When SnAl5CaBa4 [P-6m2, #187] is calculated with r²SCAN, the unscreened Drude plasma energy is 2.21 eV, the unscreened plasma energy (minimum over polarisation directions) is 1.75 eV, the energy of the lowest plasmon mode is 10.29 eV, the solar absorptance of an opaque sample is 47 %, the daylight transmission at 10 nm thickness is 26 % and the width of the hyperbolic frequency range is 0.00 eV.
We ran r²SCAN on AlFeY [Amm2, #38] and found that its 44 component of the elastic stiffness tensor in Voigt notation is 59.8 GPa, its 55 component of the elastic stiffness tensor in Voigt notation is 50.8 GPa and its 66 component of the elastic stiffness tensor in Voigt notation is 48.9 GPa.
When BeCsAs [C2/m, #12] is calculated with HSE06, the theoretical band gap is 2.17 eV.
When BaPtInSn2 [Imm2] is calculated with r²SCAN, the Fermi-level DOS including spin-orbit effects is 0.42 per eV per atom.
We ran r2SCAN+rVV10 on Ag5AcRa2S6 [C2/m, #12] and found that its distance to the convex hull is 0.0 meV per atom, its cohesive energy (E_coh) is 4.19 eV atom⁻¹, its D_calc is 6.79 g/cm³ and its formation energy per atom including spin-orbit coupling is -1.224 eV atom⁻¹.
We ran r²SCAN on L21 InTiNi2 (remark: metallic, and in good metals electrons carry most of the heat) and found that its electronic thermal conductivity from the Wiedemann–Franz law at 300 K is 13 W m⁻¹ K⁻¹, its B/G is 3.20, its longitudinal sound velocity is 5.28 km s⁻¹, its sound velocity vT (shear mode) is 2.48 km s⁻¹, its mean sound velocity vm is 2.79 km s⁻¹, its T_Debye is 345 K and its minimum phonon thermal conductivity is 0.98 W m⁻¹ K⁻¹.
We ran r²SCAN on Hf2C [Pnma, #62] and found that its theoretical band gap is 0.00 eV.
When AlZnNi3La [P2/m, #10] is calculated with r²SCAN, the absorption cross section per unit volume of a small sphere in water from 400 to 700 nm is 21 μm²/μm³ and the absorption cross section per unit volume of a small sphere in water from 700 to 1350 nm is 5.3 μm²/μm³.
When Cr8InCu3S16 [R3m, #160] is calculated with r²SCAN, the average partial charge on copper by Bader partitioning is 0.64 e, the average partial charge on indium by Bader partitioning is 1.37 e, the average partial charge on chromium by Bader partitioning is 1.40 e and the average partial charge on sulfur by Bader partitioning is -0.91 e.
We ran r2SCAN+U on NiTiP2O8 [P2_1/m, #11] and found that its per-atom electron population of the occupied Ni(3d) states is 8.2, its occupied Ni 3d band centre relative to the VBM is -2.28 eV, its per-atom electron population of the occupied Ti(3d) states is 1.9, its occupied Ti 3d band centre relative to the VBM is -3.86 eV, its per-atom electron population of the occupied P(3p) states is 1.0 and its occupied P 3p band centre relative to the VBM is -5.37 eV.
When Ga2Te5 [Cmc21] is calculated with r2SCAN+rVV10 shifted to the HSE06 gap, the n (E ∥ a, λ = 589 nm) is 5.03, the refractive index nb at 589 nm is 3.63 and the index of refraction for c-polarized light (589 nm) is 4.91.
We ran r2SCAN+rVV10 on C15H15NO2 [P-1] and found that its average QTAIM atomic volume of C is 9.7 Å^3, its average QTAIM atomic volume of H is 6.0 Å^3, its average QTAIM atomic volume of O is 16.3 Å^3 and its average QTAIM atomic volume of N is 12.6 Å^3.
When lomonosovite (Na5Ti2Si2O13P) is calculated with r²SCAN, the hole effective mass at 13° from [110] is 4.5 m_0 and the hole effective mass at 2° from [1−10] is 29 m_0.
We ran r2SCAN+rVV10 on Cd3Gd2Ba4S10 [Cmc2_1, #36] and found that its average electron effective mass is 0.56 m_0.
When Ga3Zn2Ba3 [C2/m, #12] is calculated with r²SCAN, the N_5d(EF) of Ba in states/(eV·Ba atom) is 0.55, the N_3d(EF) of Zn in states/(eV·Zn atom) is 0.011, the N_4s(EF) of Ga in states/(eV·Ga atom) is 0.029 and the N_4p(EF) of Ga in states/(eV·Ga atom) is 0.64.
We ran r²SCAN on ReCa4N5 [I4, #79] and found that its main component Vzz of the EFG tensor at Ca is -2.81 ×10²¹ V/m², its quadrupole asymmetry parameter for calcium is 0.20, its modulus of the calcium nuclear quadrupole coupling e²Qq/h is 2.77 MHz, its highest pure quadrupole resonance frequency of calcium is 0.591 MHz, its main component Vzz of the EFG tensor at Re is 51.8 ×10²¹ V/m² and its quadrupole asymmetry parameter for rhenium is 0.00.
When SnTlBr3 [R3c, #161] is calculated with r2SCAN+rVV10 shifted to the HSE06 gap, the index of refraction at 589 nm for light polarized perpendicular to the c-axis is 2.41 and the index of refraction for c-polarized light (589 nm) is 2.34.
We ran r²SCAN on Sc3NiGe3 [C2/m] and found that its reflectivity (450 nm) is 43 %, its reflectivity (550 nm) is 44 %, its reflectivity (633 nm) is 45 % and its reflectivity (650 nm) is 45 %.
When AuPtSrSb2 [P2_1/m, #11] is calculated with r²SCAN, the reflectivity (450 nm) is 43 %, the reflectivity (550 nm) is 43 %, the reflectivity (633 nm) is 46 % and the reflectivity (650 nm) is 47 %.
When InPd3Ba2 [R-3m, #166] is calculated with r²SCAN, the average imaginary part of the interband relative permittivity (800–2500 nm) is 33.
We ran r²SCAN on AlAu8Ti2 [Immm, #71] and found that its theoretical Eg (with SOC) is 0.00 eV.
We ran r2SCAN+rVV10 on C14H20N4S [P2_1, #4] and found that its average electron effective mass is 9.60 m_0.
When WSnO4 [P2_1/c, #14] is calculated with r²SCAN, the ΔHf is -2.00 eV atom⁻¹. In the lab, WSnO4 (phase not stated) shows a formation enthalpy of -1163 kJ/mol (298 K).
When Fr2RbZnF6 [Fm-3m] is calculated with r²SCAN, the theoretical energy gap Eg in the insulating spin channel is 6.76 eV.